At the r²SCANh level, orthorhombic BaI2 (space group Pnma) shows a formation enthalpy of -2.14 eV/atom. Measurements on it find a formation enthalpy of -144 kcal/mol (PbCl2 type, 298 K).

At the revTPSS level, antifluorite Na2S shows a formation enthalpy of -1.13 eV/atom. Measurements on Na2S (Fm-3m) find a formation enthalpy of -372 kJ/mol, or -1.29 eV/atom (cubic, 298 K).

At the r²SCAN level, B1 NaH shows a formation enthalpy of -0.30 eV/atom. Experiment gives NaH (Fm-3m) a formation enthalpy of -0.2923 eV/atom (298 K).

According to optB88-vdW, β-LiGaO2 has a formation enthalpy of -2.21 eV/atom.

According to vdW-DF3-opt2, rhombohedral LuFe2O4 (space group #166) has a formation enthalpy of -2.16 eV/atom.

At the RPA level, rutile-type CoF2 (using the r2SCAN+U-optimized structure) (remark: from ferromagnetic hcp Co and F₂ molecules) shows a formation enthalpy of -2.20 eV/atom. Experimentally, it has a formation enthalpy of -692 kJ/mol (single crystal, 298 K).

At the optB86b-vdW level, B2 CuZn shows a formation enthalpy of -0.09 eV/atom. Experimentally, it has a formation enthalpy of -23.45 kJ/mol (β′, 298 K).

According to BEEF-vdW, with its ensemble's spread, witherite (BaCO3) has a formation enthalpy of -2.33 eV/atom. Experimentally, it has a formation enthalpy of -1216.3 kJ/mol (witherite, 298 K).